First-principles data

Crystal	Symmetry	Theory	Remark	Total-energy difference E − E(ordered I-42m) [meV/atom]
Hf3ZrO8	P-1	r2SCAN+rVV10	-	-0.148
Zn4Se2TeS	Pmm2	HSE	doubtful: it includes the strain energy of another functional's geometry	4.151